Simulation summary

C (Fd-3m), recoiling C atom, bonded to 4 C, 184-atom cell at 0 K, kicked about 3° off [-1-1-1], 69° from pointing at a bonded neighbour, on a line that passes 0.2 Å from the C atom 4.6 Å ahead, one trajectory after a recoil of 32.6 eV
functional: RPBE on r²SCAN geometries
remark: not checked against measurements
trajectory maximum of E_pot − E_pot(perfect crystal): 26.88 eV